Calculated properties

Compound & Symmetry & Case & Functional & Remark & Result \\
\hline
MnFe2Pt & I4/mmm & - & MACE-MPA-0 (machine-learned potential) & not the ground state; doubtful: it relaxed to a cell whose proportions differ from the given one's by over 8% & bulk elastic modulus 148 GPa \\
orthorhombic Fe$_{11}$Co$_{2}$Pt$_{2}$Ni & Pmm2, #25 & neutral $\mathrm{Ni_{Pt}}$ (next to 2 Co, 10 Fe and 2 Ni), 32-atom cell, from the pure elements & SevenNet-l3i5 (machine-learned potential) & - & ΔE$_{f}$ 0.41 eV \\
2H-tin disulfide & - & - & r2SCAN+rVV10 & - & m$_{e}$* 0.43 m0 \\
rhombohedral SrTl$_{2}$O$_{2}$ & R-3m, #166 & $\mathrm{Hg_{Tl}}$, 1 in 14 & DFT-LDA & - & net spin magnetization integrated over the cell 1 μB; max. atomic spin moment m$_{s}$ 0.223 μB \\
tetragonal Y$_{3}$Te$_{2}$Se (100) surface & I4/mmm, #139 & 8.4 Å film & HSE & - & work function φ 3.12 eV \\
tetragonal Cu$_{3}$In (100) surface & I4/mmm, #139 & 3.8 Å film & GGA-PBEsol & doubtful & DOS within ~0.2 eV of E$_{F}$ 0.410 states/eV per atom \\
monoclinic BaI$_{2}$O$_{6}$ (010) surface & C2/c, #15 & 7.9 Å film & sX-LDA & - & valence band maximum below the vacuum level 7.74 eV \\
ZrPt5Zn4 & P4/mmm & (110) surface, 4.1 Å film & DFT-LDA & doubtful & DOS within ~0.2 eV of E$_{F}$ 0.479 states/eV per atom \\
monoclinic Cs$_{2}$CdAsH (010) surface & P2$_{1}$/m, #11 & 6.7 Å film & r²SCAN & - & surface energy σ 0.32 J/m² \\
monoclinic Ni$_{5}$Co$_{5}$Cu & Cm, #8 & - & EAM (force field) & - & G$_{Hill}$ 73.54 GPa; Young's modulus (Voigt–Reuss–Hill average) 193.6 GPa; highest phonon frequency at q = 0 for the cell used in the calculation 299.2 cm⁻¹; energy relative to the composition-weighted average of Ni$_{5}$Cu$_{6}$ and Ni$_{5}$Co$_{6}$ in their C2/m forms 3.042 meV atom⁻¹; isotropic Poisson ratio (VRH) 0.316; polycrystalline longitudinal sound velocity 5.553 km s⁻¹ \\
quaternary Heusler MnRhCoSn (110) surface & - & 4.3 Å film & HSE & doubtful & work function φ 4.38 eV \\
MoRuAl & I4mm & (110) surface, 4.2 Å film & HSE & doubtful & work function φ 4.75 eV \\
(110)-oriented cubic RbK₂P surface & Fm-3m & 14.0 Å slab & r2SCAN+SOC & - & surface energy σ 0.33 J/m² \\
Ti3Ga & - & (111) film, about 9 Å thick & HSE & - & DOS within ~0.2 eV of E$_{F}$ 0.844 states/eV per atom \\
RbK2ReO4 & I-4 & - & GGA-PBEsol & - & G$_{Hill}$ 14.31 GPa; Young's modulus (Voigt–Reuss–Hill average) 37.37 GPa; C11 79.17 GPa; C12 26.68 GPa; C13 23.33 GPa; C33 27.85 GPa \\
PuSF & P4/nmm & - & GGA-PBEsol & - & atomic volume 19.1 Å^3/atom \\